DFT results

* Ba2LaUO6 (R-3, rhombohedral): r²SCAN+U calculated min. direct gap 2.76 eV, calculated band-gap energy (incl. SOC) 2.52 eV
* Tl12O5Se (C2/m, monoclinic): r²SCAN+rVV10 formation enthalpy -0.61 eV atom⁻¹
* Mg2Ta2O7 (P-1): r2SCAN meta-GGA hole effective mass at 14° from [1−11] 2.0 mₑ, hole effective mass at 10° from [10−1] 3.1 mₑ, hole effective mass at 20° from [111] 7.9 mₑ
* MgCu2Au6 (C2/m): r2SCAN meta-GGA calculated band-gap energy (incl. SOC) 0.00 eV
* Pt3AuZn4 (P4/mmm, tetragonal): r2SCAN meta-GGA N(E_F) with SOC 0.25 per eV per atom
* La2MgZn3In4 (P-4m2): r2SCAN meta-GGA intraband plasma frequency 3.94 eV, square root of the mean-square Fermi velocity 6.73 ×10⁵ m/s, ρ_0 × λ 23.0 ×10⁻¹⁶ Ω m², minimum plasma energy ħω_p 3.03 eV, largest intraband plasma frequency 4.33 eV, ρλ product along the best axis 20.0 ×10⁻¹⁶ Ω m²
* Mn2PdAu (Pmmm, orthorhombic): r2SCAN meta-GGA 3d-projected electron count per Mn site in the occupied bands 5.5, mean energy of the filled manganese 3d states measured from the Fermi level -3.31 eV, 4d-projected electron count per Pd site in the occupied bands 9.4, mean energy of the filled palladium 4d states measured from the Fermi level -3.37 eV, 5d-projected electron count per Au site in the occupied bands 9.7, mean energy of the filled gold 5d states measured from the Fermi level -5.19 eV
* Rb2CaNiCl6 (R-3m, rhombohedral): r²SCAN+U+rVV10 calculated VBM–CBM gap 3.29 eV
* BaSrGeSe4 (P21/m, monoclinic): r²SCAN+rVV10 electron effective mass along the b axis 0.51 mₑ, effective electron mass at 7° to the ab-plane normal 0.83 mₑ, m_e* at 7° from a 3.5 mₑ
* La2NiCu3Si4 (P-4m2, tetragonal): r2SCAN meta-GGA DOS at the Fermi level 0.37 per eV per atom
* FeRhPd (I4mm, tetragonal): r2SCAN meta-GGA mean Fe Bader volume 10.1 Å^3, mean Rh Bader volume 15.8 Å^3, mean Pd Bader volume 16.0 Å^3
* TiIrPtZn (I-4m2, tetragonal): r2SCAN meta-GGA elastic stiffness C11 309 GPa, elastic stiffness C12 189 GPa, elastic stiffness C13 190 GPa, elastic stiffness C33 312 GPa, elastic stiffness C44 117 GPa, elastic stiffness C66 161 GPa
* Ra2P2S6 (P21/c, monoclinic): HSE06 hybrid DFT calculated VBM–CBM gap 4.17 eV
* Zr3AlGe5 (Amm2, orthorhombic): r2SCAN meta-GGA DOS at the Fermi level 0.24 per eV per atom
* LaAu2GaAl (I-4m2, tetragonal): r2SCAN meta-GGA interband imaginary permittivity ε″ at 3 eV 11, interband imaginary permittivity ε″ at 5 eV 6.3
* La2Ru2Zn (C2/c, monoclinic): r2SCAN meta-GGA average La Bader charge 1.15 e, average Ru Bader charge -1.07 e, average Zn Bader charge -0.15 e
* Pu2Ti2O5Se2 (I4/mmm, tetragonal): r2SCAN meta-GGA absolute local spin moment on Pu including SOC 4.18 μB, absolute local spin moment on Ti including SOC 0.15 μB, total spin moment M_spin with spin–orbit coupling (SOC) 9.75 μB per formula unit
* TaFe2Ir (P4/mmm, tetragonal): r2SCAN meta-GGA average Ta Bader charge 1.28 e, average Fe Bader charge 0.07 e, average Ir Bader charge -1.42 e
* Sr2NiPd4Sb3 (P-4m2, tetragonal): r2SCAN meta-GGA calculated band-gap energy (incl. SOC) 0.00 eV
* Ti2SnO6 (P-31m): r2SCAN meta-GGA elastic stiffness C11 405 GPa, elastic stiffness C12 158 GPa, elastic stiffness C13 150 GPa, elastic stiffness C33 295 GPa, elastic stiffness C44 132 GPa, elastic stiffness C15 -5.6 GPa
* TiTaNiPd (P4mm, tetragonal): r2SCAN meta-GGA interband imaginary permittivity ε″ at 0.5 eV 29, interband imaginary permittivity ε″ at 0.75 eV 45, interband imaginary permittivity ε″ at 1 eV 43, interband imaginary permittivity ε″ at 1.25 eV 31, interband imaginary permittivity ε″ at 1.5 eV 26, interband imaginary permittivity ε″ at 2 eV 29
* Tc8N (P-3m1): r2SCAN meta-GGA nitrogen electric field gradient (V_zz) -0.60 ×10²¹ V/m², asymmetry parameter of the electric field gradient at N 0.00, absolute value of eQV_zz/h at the nitrogen nucleus 0.298 MHz, highest-frequency N NQR line 0.224 MHz
* RbKSrCl4 (I4mm): HSE06 hybrid DFT calculated min. direct gap 5.97 eV, calculated band-gap energy (incl. SOC) 5.88 eV
* Y3RhIn2Al3 (P-62m, hexagonal): r2SCAN meta-GGA wavelength of the dip in R(λ) 470 nm, dip reflectance 44 %